SrCuAgGeS3Se in P1 by PBEsol → cell parameter a 6.045 Å, b-axis lattice constant 6.067 Å, cell parameter along the c axis 6.072 Å, mass per unit volume 4.965 g cm⁻³, mean nearest-neighbour (NN) spacing 2.385 Å, distance from copper to the closest atom in its first coordination shell 2.223 Å
rhombohedral InK2CsCl6 in R3, +1% biaxial strain parallel to (0001) by r²SCAN → out-of-plane strain ε_⊥ for the (0001) orientation -1.341 %
rhombohedral PdBaGe2 in R-3m by PET-OMat-S (machine-learned potential) → lowest optical-branch frequency at the BZ center (negative for an imaginary mode) 82.90 cm⁻¹
WReS3Te in P3m1 by rMS-RPBEl (remark: doubtful: it includes the strain energy of another functional's geometry) → E_f -0.30 eV atom⁻¹
cubic ZnNiCoMn in F-43m by WC → E_f -0.08 eV atom⁻¹
trigonal CsGeP in P3m1 by vdW-DF3-opt1 → calculated bandgap 0.41 eV
Y3Ru2Au in P4/mmm, +1.5% uniaxial strain along [100] by r2SCAN-L → density of states within about 0.2 eV of the Fermi energy 0.548 states/eV per atom, energy relative to the unstrained structure 1.913 meV per atom, uniaxial stress (tension positive) 1.810 GPa
monoclinic CdAg2SiSe3Te in Cm, -3% biaxial strain parallel to (100) by PET-OMAD-S (machine-learned potential) → lowest optical-branch frequency at the BZ center (negative for an imaginary mode) 15.90 cm⁻¹
monoclinic InAlAg2O4 in C2/m by DD-RSH-CAM → calculated bandgap 2.79 eV
trigonal Pt2La2SbP in P3m1 by r²SCAN → E_f -1.39 eV atom⁻¹
orthorhombic SnNa2Br4 in Cmmm by HSE06 → calculated E_g^dir 3.611 eV
MnCo2Pb in Fm-3m by PBEsol → lowest optical-branch frequency at the BZ center (negative for an imaginary mode) 179.8 cm⁻¹
rhombohedral Al8Sb5As3 in R3 by HSE06 → calculated bandgap 0.45 eV
monoclinic Ga4Fe4SiGe in C2/m by PBEsol (remark: not the ground state) → E_f -0.21 eV atom⁻¹
orthorhombic ZnHgBeS3 in Imm2, +0.75% biaxial strain parallel to (100) by PBEsol (remark: without LO-TO splitting) → maximum zone-center phonon frequency (no LO-TO splitting) 535 cm⁻¹
NaAuPbSe2 in P2/c by AM05 → average electron effective mass 0.31 m_e